First-principles data

When MgGeN2 [R3m] (-1.5% biaxial strain in the (0001) plane) is calculated with PBEsol (remark: doubtful), the smallest first-neighbour distance of germanium is 1.754 Å and the distance from Ge to its farthest first-shell neighbor is 1.754 Å.